monoclinic Sr$_{4}$Ga$_{2}$SiGeN$_{2}$ [Pm, no. 6]; HSEsol (remark: doubtful: it includes the strain energy of another functional's geometry); alloy formation enthalpy from the P21/m parent compounds Sr$_{2}$GaGeN and Sr$_{2}$GaSiN 0.326 meV/atom